First-principles data

Calculations on monoclinic La1 Li1 O12 P4 [#15] with r2SCAN meta-GGA yield an oxygen 2p occupation number per atom of 5.0 and an occupied O 2p band center relative to the valence band maximum of -2.40 eV.
With r2SCAN meta-GGA, we obtain for monoclinic Al3 Sc2 Zn3 [#6] a scandium 3d occupation number per atom of 2.3, an E_F-referenced center of mass of the occupied Sc 3d partial DOS of -1.81 eV, a zinc 3d occupation number per atom of 9.9, an E_F-referenced center of mass of the occupied Zn 3d partial DOS of -7.55 eV, an aluminum 3p occupation number per atom of 2.7 and an E_F-referenced center of mass of the occupied Al 3p partial DOS of -3.31 eV.
With r2SCAN meta-GGA, we obtain for tetragonal Co1 Mn3 Ti4 [#123] a titanium 3d occupation number per atom of 3.0, an E_F-referenced center of mass of the occupied Ti 3d partial DOS of -1.88 eV, a manganese 3d occupation number per atom of 5.9, an E_F-referenced center of mass of the occupied Mn 3d partial DOS of -1.76 eV, a cobalt 3d occupation number per atom of 7.8 and an E_F-referenced center of mass of the occupied Co 3d partial DOS of -2.27 eV.
With r2SCAN meta-GGA, we obtain for Y6Ir2Ga [Immm] an yttrium 4d occupation number per atom of 2.0, an E_F-referenced center of mass of the occupied Y 4d partial DOS of -1.79 eV, an iridium 5d occupation number per atom of 8.1, an E_F-referenced center of mass of the occupied Ir 5d partial DOS of -2.80 eV, a gallium 4s occupation number per atom of 1.2 and an E_F-referenced center of mass of the occupied Ga 4s partial DOS of -6.10 eV.
Calculations on orthorhombic Ga [#63] with r2SCAN meta-GGA yield a gallium 4s occupation number per atom of 1.1, an E_F-referenced center of mass of the occupied Ga 4s partial DOS of -5.74 eV, a gallium 4p occupation number per atom of 1.8 and an E_F-referenced center of mass of the occupied Ga 4p partial DOS of -4.25 eV.
With r2SCAN meta-GGA, we obtain for monoclinic Cu1 La3 Pd2 [#11] a lanthanum 5d occupation number per atom of 2.2, an E_F-referenced center of mass of the occupied La 5d partial DOS of -1.92 eV, a lanthanum 4f occupation number per atom of 0.1, an E_F-referenced center of mass of the occupied La 4f partial DOS of -2.05 eV, a palladium 4d occupation number per atom of 9.2 and an E_F-referenced center of mass of the occupied Pd 4d partial DOS of -3.39 eV.
With r2SCAN meta-GGA, we obtain for tetragonal Cr1 W4 [#87] a tungsten 5d occupation number per atom of 4.9, an E_F-referenced center of mass of the occupied W 5d partial DOS of -3.20 eV, a chromium 3d occupation number per atom of 5.2 and an E_F-referenced center of mass of the occupied Cr 3d partial DOS of -2.32 eV.
Calculations on La2GaAl [P21/m] with r2SCAN meta-GGA yield a gallium 4p occupation number per atom of 2.3, an E_F-referenced center of mass of the occupied Ga 4p partial DOS of -1.46 eV, an aluminum 3p occupation number per atom of 2.1 and an E_F-referenced center of mass of the occupied Al 3p partial DOS of -1.45 eV.
Calculations on orthorhombic Cl1 F1 Sn1 [#62] with r2SCAN+rVV10 yield a tin 5s occupation number per atom of 1.8, an occupied Sn 5s band center relative to the valence band maximum of -3.59 eV, a tin 5p occupation number per atom of 1.0, an occupied Sn 5p band center relative to the valence band maximum of -2.93 eV, a chlorine 3p occupation number per atom of 5.4 and an occupied Cl 3p band center relative to the valence band maximum of -2.02 eV.
Calculations on monoclinic Co1 La2 O6 Rh1 [#12] with r2SCAN+U yield a lanthanum 5d occupation number per atom of 1.1, an E_F-referenced center of mass of the occupied La 5d partial DOS of -3.79 eV, a lanthanum 4f occupation number per atom of 0.2, an E_F-referenced center of mass of the occupied La 4f partial DOS of -2.80 eV, a cobalt 3d occupation number per atom of 7.1 and an E_F-referenced center of mass of the occupied Co 3d partial DOS of -3.34 eV.
With r2SCAN meta-GGA, we obtain for Zr4Al3C6 [P63/mmc] a zirconium 4d occupation number per atom of 2.7, an aluminum 3p occupation number per atom of 1.5, a carbon 2p occupation number per atom of 3.6 and an E_F-referenced center of mass of the occupied C 2p partial DOS of -3.43 eV.
Calculations on monoclinic C3 Cs1 N3 O1 [#14] with r2SCAN meta-GGA yield a cesium 5p occupation number per atom of 6.0, an occupied Cs 5p band center relative to the valence band maximum of -7.26 eV, a carbon 2p occupation number per atom of 2.2, an occupied C 2p band center relative to the valence band maximum of -5.42 eV, an oxygen 2p occupation number per atom of 4.4 and an occupied O 2p band center relative to the valence band maximum of -3.67 eV.
With r2SCAN meta-GGA, we obtain for hexagonal Ca5 In3 La1 [#193] a lanthanum 5d occupation number per atom of 2.2, an E_F-referenced center of mass of the occupied La 5d partial DOS of -1.19 eV, a lanthanum 4f occupation number per atom of 0.1, an E_F-referenced center of mass of the occupied La 4f partial DOS of -0.60 eV, an indium 5s occupation number per atom of 1.5 and an E_F-referenced center of mass of the occupied In 5s partial DOS of -5.12 eV.
Calculations on orthorhombic Au3 Ba1 In3 [#59] with r2SCAN meta-GGA yield an indium 5p occupation number per atom of 2.3 and an E_F-referenced center of mass of the occupied In 5p partial DOS of -3.15 eV.
With r2SCAN meta-GGA, we obtain for orthorhombic Fe1 Pt1 Rh2 [#25] an iron 3d occupation number per atom of 6.4, an E_F-referenced center of mass of the occupied Fe 3d partial DOS of -3.58 eV, a rhodium 4d occupation number per atom of 8.2, an E_F-referenced center of mass of the occupied Rh 4d partial DOS of -2.93 eV, a platinum 5d occupation number per atom of 8.9 and an E_F-referenced center of mass of the occupied Pt 5d partial DOS of -3.87 eV.
Calculations on monoclinic Al4 Zn2 Zr3 [#12] with r2SCAN meta-GGA yield a zirconium 4d occupation number per atom of 3.4, an E_F-referenced center of mass of the occupied Zr 4d partial DOS of -2.09 eV, a zinc 3d occupation number per atom of 9.9, an E_F-referenced center of mass of the occupied Zn 3d partial DOS of -7.72 eV, an aluminum 3p occupation number per atom of 2.5 and an E_F-referenced center of mass of the occupied Al 3p partial DOS of -3.15 eV.
Calculations on triclinic Na3 Ni2 O6 Sn1 [#2] with r2SCAN+U yield a nickel 3d occupation number per atom of 8.1, an occupied Ni 3d band center relative to the valence band maximum of -3.00 eV, a tin 5s occupation number per atom of 0.7, an occupied Sn 5s band center relative to the valence band maximum of -6.54 eV, a tin 5p occupation number per atom of 0.9 and an occupied Sn 5p band center relative to the valence band maximum of -4.24 eV.
Calculations on Li2TiIr2ZnGa2 [P-4m2] with r2SCAN meta-GGA yield a gallium 4s occupation number per atom of 1.3, an E_F-referenced center of mass of the occupied Ga 4s partial DOS of -7.25 eV, a gallium 4p occupation number per atom of 2.7 and an E_F-referenced center of mass of the occupied Ga 4p partial DOS of -3.34 eV.
Calculations on hexagonal C1 Ge1 Mo2 [#194] with r2SCAN meta-GGA yield a molybdenum 4d occupation number per atom of 5.2, an E_F-referenced center of mass of the occupied Mo 4d partial DOS of -3.71 eV, a germanium 4s occupation number per atom of 1.4, an E_F-referenced center of mass of the occupied Ge 4s partial DOS of -9.30 eV, a germanium 4p occupation number per atom of 2.7 and an E_F-referenced center of mass of the occupied Ge 4p partial DOS of -3.89 eV.
Calculations on KBaCuBr4 [P21/m] with r2SCAN+rVV10 yield a potassium 3p occupation number per atom of 6.0, an occupied K 3p band center relative to the valence band maximum of -13.77 eV, a barium 5p occupation number per atom of 6.0, an occupied Ba 5p band center relative to the valence band maximum of -12.97 eV, a copper 3d occupation number per atom of 9.9 and an occupied Cu 3d band center relative to the valence band maximum of -0.75 eV.
Calculations on C2H7BaO8P [P21/c] with r2SCAN+rVV10 yield a phosphorus 3p occupation number per atom of 1.3, an occupied P 3p band center relative to the valence band maximum of -4.95 eV, an oxygen 2p occupation number per atom of 4.9 and an occupied O 2p band center relative to the valence band maximum of -3.10 eV.
Calculations on half-Heusler YAuSn with r2SCAN meta-GGA yield an yttrium 4d occupation number per atom of 2.1, an occupied Y 4d band center relative to the valence band maximum of -2.82 eV, a gold 5d occupation number per atom of 9.5, an occupied Au 5d band center relative to the valence band maximum of -5.54 eV, a tin 5s occupation number per atom of 1.4 and an occupied Sn 5s band center relative to the valence band maximum of -7.72 eV.
Calculations on monoclinic Ce1 Li2 Pb3 Se6 [#12] with r2SCAN+rVV10 yield a selenium 4p occupation number per atom of 4.7 and an occupied Se 4p band center relative to the valence band maximum of -2.11 eV.
Calculations on Ce3Pt3In2Sn [Amm2] with r2SCAN meta-GGA yield an indium 5s occupation number per atom of 1.1, an E_F-referenced center of mass of the occupied In 5s partial DOS of -5.63 eV, an indium 5p occupation number per atom of 2.0, an E_F-referenced center of mass of the occupied In 5p partial DOS of -2.45 eV, a tin 5s occupation number per atom of 1.3 and an E_F-referenced center of mass of the occupied Sn 5s partial DOS of -7.56 eV.